TiN(100) (bare) versus OH-terminated a-SiO2 at 4.1 per nm², initial uptake of (cyclopentadienyl)indium after the inhibitor (dimethylamino)trimethylsilane (100 Pa; a layer with a one-molecule gap in each cell wherever it stays), precursor at 10 Pa / transition-state theory on r²SCAN+rVV10 (no better than guessing on published processes) (remark: this method missed its lab check on sticking probabilities; first steps on ideal surfaces, not a film's selectivity; one patch of a glass that a learned potential made; the limits are for a further step that takes 1 s or no time; the reference surface relaxed to a lower form; the slab has a lower form; this approach missed its lab check on selectivity; uptake on SiO2 may be too high; uptake on TiN(100) may be too low) / lower limit of log10 of the uptake rate on TiN(100) over that on SiO2 at 150 °C: 4.9 / lower limit of log10 of the uptake rate on TiN(100) over that on SiO2 at 250 °C: 1.5 / upper limit of the common logarithm of the ratio of the uptake rate on the (100) surface of TiN to that on SiO2 at 150 °C: 6.6 / upper limit of the common logarithm of the ratio of the uptake rate on the (100) surface of TiN to that on SiO2 at 250 °C: 5.5